We ran HSE06 on monoclinic HgZn3S2Se2 (space group Pm) (+2% uniaxial strain parallel to [100]) and found that its lowest q = 0 optical phonon frequency ν_opt (minus sign if imaginary) is 35.76 cm-1.

When rhombohedral MgTl2Se4 (space group R-3m) is calculated with HSE06+D3(BJ), the lowest q = 0 optical phonon frequency ν_opt (minus sign if imaginary) is 21.83 cm-1.

When kotulskite (palladium monotelluride) (space group P6_3/mmc) (biaxially strained by +1.2% in the (10-10) plane) is calculated with PET-MAD-S 1.6 (machine-learned potential), the lowest q = 0 optical phonon frequency ν_opt (minus sign if imaginary) is 58.39 cm-1.

When rhombohedral BaLa2Ru (space group R3m) is calculated with MACE-MPA-0 (machine-learned potential), the lowest q = 0 optical phonon frequency ν_opt (minus sign if imaginary) is 26.40 cm-1.

When Hf3Mo2Pd (space group P4/mmm) is calculated with PBEsol, the lowest q = 0 optical phonon frequency ν_opt (minus sign if imaginary) is 64.03 cm-1, the phonon-limited in-plane resistivity ρab at 300 K is 21.52 μΩ cm, the phonon resistivity ρph parallel to c at T = 300 K is 35.06 μΩ cm, the electron-phonon coupling parameter is 0.580 and the average distance an electron travels between collisions at 300 K is 4.325 nm.

We ran PET-MAD-S 1.6+D3(BJ) (machine-learned potential) on CdAt2 (space group R-3m) (at 1.5 GPa) and found that its lowest q = 0 optical phonon frequency ν_opt (minus sign if imaginary) is 45.15 cm-1.

We ran PET-OMAD-S (machine-learned potential) on rhombohedral MgCd4Se5 (space group R3m) (biaxially strained by +2.4% in the (0001) plane) and found that its lowest q = 0 optical phonon frequency ν_opt (minus sign if imaginary) is 24.99 cm-1.

When rhombohedral Y3Sc2In2N7 (space group R-3m) is calculated with PBEsol, the lowest q = 0 optical phonon frequency ν_opt (minus sign if imaginary) is 62.18 cm-1.